DFT results

| Crystal | Space group | Theory | Tuned short-range Hartree–Fock exchange fraction [%] | Spread of the Wannier function used for tuning [Å²] |
|---|---|---|---|---|
| GeSeS | C2/c, no. 15 | an optimally tuned hybrid (PBE-based) | 33.5 | 2.18 |
| In12Ga4BiP15 | P-4m2 | an optimally tuned hybrid (PBE-based) | 23.5 | 3.68 |
| ZnSn3O7 | P-1, no. 2 | an optimally tuned hybrid (PBE-based) | 26.3 | 0.89 |
| BaBe2O3 | Cmcm | an optimally tuned hybrid (PBE-based) | 31.9 | 1.25 |
| ScInSe2 | R-3m, no. 166 | an optimally tuned hybrid (PBE-based) | 27.2 | 2.87 |
| chalcopyrite In0.5Al0.5As | - | an optimally tuned hybrid (PBE-based) | 27.4 | 3.58 |
| MgZn3O4 | R3m | an optimally tuned hybrid (PBE-based) | 33.7 | 0.89 |
| ScH2I | P-3m1 | an optimally tuned hybrid (PBE-based) | 25.0 | 1.82 |
| m-gallium telluride | - | an optimally tuned hybrid (PBE-based) | 28.2 | 3.47 |
| Cu3PSe3S | Cm, no. 8 | an optimally tuned hybrid (PBE-based) | 25.2 | 3.15 |
| ZnBeO2 | Pna2_1, no. 33 | an optimally tuned hybrid (PBE-based) | 30.8 | 0.94 |
| Ba2PbSi2O6(SO4) | Pnma | an optimally tuned hybrid (PBE-based) | 31.7 | 1.26 |
| CuMg23Mo7ReN32 | P1 | an optimally tuned hybrid (PBE-based) | 21.5 | 4.91 |
| tetragonal BaO2 | I4/mmm | an optimally tuned hybrid (PBE-based) | 34.6 | 1.80 |
| InNHF | P2_1, no. 4 | an optimally tuned hybrid (PBE-based) | 25.6 | 1.70 |
| NaAgCl2 | R-3m, no. 166 | an optimally tuned hybrid (PBE-based) | 39.4 | 5.56 |